DFT results

threefold-coordinated oxygen vacancy adjacent to Mg in HfO2 at Δμ(O) = −3 eV
functional: VASP (HSE06 single points, Freysoldt)
thermodynamic trap depth for the first electron: 1.29 eV
effective correlation energy U: 0.719 eV
E_bind: 1.87 eV